With SevenNet-l3i5 (machine-learned potential), we obtain for WAg₂Cu [#123] a formation energy from the elements of 0.44 eV per atom.
With GGA-PBEsol, we obtain for In₃AlAsSb₃ [#6] a G_VRH of 22.71 GPa, a modulus of elasticity (Hill average) of 58.80 GPa, a Poisson's ratio (Hill) of 0.294, a hardness (Vickers, empirical estimate) of 3.430 GPa, a longitudinal wave speed cL in a polycrystal of 3.818 km s⁻¹ and a transverse elastic wave velocity in the polycrystal of 2.061 km s⁻¹.
With DFT-LDA, we obtain for Ru₃WO₈ [#71] a volume of 10.4 Å³ per atom.
With HSE, we obtain for TiMnCoSn [#216] (under biaxial strain of +3% in the (001) plane) a volume of 14.1 Å³ per atom.
Calculations on CsRbHCl [#160] with HSE (remark: without LO-TO splitting) yield a highest optical phonon frequency at Γ of 543 cm⁻¹.
Calculations on La₄NiAl₃ [#25] with r²SCAN yield a density of electronic states g(E) within roughly 0.2 eV on either side of the Fermi level of 0.945 states/eV per atom.
Calculations on Mg4TeSe3 [Pm-3m] (-2% biaxial strain in the (111) plane) with HSE yield a calculated Eg^dir of 1.929 eV, an energy difference ΔE with respect to the unstrained lattice of 7.455 meV/atom and a direction-averaged in-plane stress σip (positive for tension) of -2.806 GPa.
With HSE, we obtain for MnFeAl₄ [#123] a net magnetization of 0.17 Bohr magnetons per atom.
Calculations on Rb₂CaCl₂Br₂ [#139] with HSE (remark: without LO-TO splitting) yield a highest optical phonon frequency at Γ of 281 cm⁻¹.
With GGA-PBEsol, we obtain for ScTiSi [#129] an electron-phonon resistivity at 300 K of 46.9 μΩ-cm.
Calculations on RuRhP [#216] with SOGGA yield a bulk elastic modulus of 272 GPa.
Calculations on Ca₄N₂HBr [#166] with GGA-PBEsol (remark: doubtful) yield a directionally averaged hole effective mass (harmonic mean) of 2.654 m0.
With r²SCAN+D3(BJ)-ATM, we obtain for Ti₃RuPd₄ [#123] a density of electronic states g(E) within roughly 0.2 eV on either side of the Fermi level of 0.489 states/eV per atom.
With HSE, we obtain for AcSBr [#129] (uniaxial [001] strain of +2.4%) a calculated Eg^dir of 4.432 eV, an energy difference ΔE with respect to the unstrained lattice of 4.216 meV/atom and an applied uniaxial stress (σ > 0 for tension) of 1.755 GPa.
With PET-OMat-S (machine-learned potential), we obtain for ZrPt₂Ag [#139] a formation energy from the elements of -0.76 eV per atom.
Calculations on Ti3CoIr2Al6 [Cmmm] with r²SCAN yield a density of electronic states g(E) within roughly 0.4 eV on either side of the Fermi level of 0.610 states/eV per atom, an ω_max(Γ) of the simulation cell of 382.6 cm⁻¹ and an excess enthalpy over a mechanical mixture of P4/mmm TiCoAl₂ and P4/mmm TiIrAl₂ of -0.658 meV/atom.